Formula & Symmetry & System & Theory & Remark & Maximum atomic displacement in the host lattice [Å] \\
\hline
GePd$_{3}$Pt$_{3}$Si$_{2}$ & P3 & neutral O$_{\mathrm{i}}$ center, supercell of 27 atoms & r²SCAN & - & 0.547 \\
B$_{2}$F$_{8}$V & C2/m & neutral Li$_{\mathrm{i}}$ center, supercell of 33 atoms & r2SCAN+D3(BJ) & - & 1.385 \\
CdLu$_{4}$Pt & F$\bar{4}$3m & neutral Cd$_{\mathrm{i}}$ center, supercell of 24 atoms & r²SCAN & - & 0.565 \\
CuIO$_{6}$Sr & P312 & neutral I$_{\mathrm{i}}$ center, supercell of 27 atoms & HSE & - & 0.799 \\
AuNbS3 & Cmcm & neutral S interstitial, 30-atom cell & r²SCAN & - & 0.451 \\
CSiTiV & Pmm2 & neutral vanadium-on-titanium antisite defect (12-fold site), supercell of 32 atoms & r²SCAN & - & 0.091 \\
Sc5As3 & P63/mcm & neutral As interstitial, 32-atom cell & r²SCAN & - & 0.129 \\
Ba$_{6}$SSe$_{3}$Te$_{2}$ & C2/m & neutral Ba$_{\mathrm{i}}$ center, supercell of 36 atoms & r²SCAN & - & 0.725 \\
AuSbSn$_{3}$ & P1 & neutral Sn$_{\mathrm{i}}$ center, supercell of 30 atoms & GGA-PBEsol & - & 1.077 \\
Al$_{2}$Ca$_{2}$Se$_{5}$ & P$\bar{3}$m1 & neutral Se$_{\mathrm{i}}$ center, supercell of 36 atoms & r2SCAN+D3(BJ) & - & 1.289 \\
AlAs$_{6}$In$_{5}$ & R3 & neutral Cu$_{\mathrm{i}}$ center, supercell of 24 atoms & r²SCAN & - & 0.196 \\
PdAu9Ag2 & P4/mmm & neutral Pd-on-Ag antisite, 24-atom cell & r²SCAN & - & 0.026 \\
BiIn$_{5}$ & R32 & neutral O$_{\mathrm{i}}$ center, supercell of 24 atoms & GGA-PBEsol & doubtful: the cells may differ in a second way, such as a distortion that only some of them made, so their differences needn't come from the stated change & 0.872 \\
FeGaMn$_{2}$ & P4/mmm & neutral H$_{\mathrm{i}}$ center, supercell of 32 atoms & GGA-PBEsol & - & 0.137 \\
Pt5Ag7 & Pm & neutral O interstitial, 36-atom cell & r²SCAN & - & 0.242 \\
Pd13Cu3 & Amm2 & neutral C interstitial, 32-atom cell & r²SCAN & - & 0.071 \\